Calculated properties

We ran PBE+U on trigonal Ba3NiGe5O14 (#150) and found that its volume is 15 Å³ per atom.

When monoclinic Ga2AlN3 (#8) is calculated with DFT (PBE), the lattice constant a is 11.73 Å, the lattice constant b is 3.187 Å, the lattice constant c is 7.568 Å, the density is 5.068 g/cm³, the mean distance to the nearest neighbour is 1.931 Å and the β of the conventional cell is 105.1 °.

We ran GFN1-xTB (tight binding) on fcc metallic rhodium and found that its longitudinal speed of sound in a polycrystal is 5.090 km/s, its transverse speed of sound in a polycrystal is 2.703 km/s and its elastic Debye temperature is 371.2 K. Experimentally, it has a longitudinal speed of sound of 6.194 km/s (298 K), a transverse speed of sound of 3.64 km/s and a Debye temperature of 500 K (calorimetric, low-temperature heat capacity).

When spinel cobalt orthogermanate is calculated with rigid-ion Morse (force field), the volume is 10 Å³ per atom.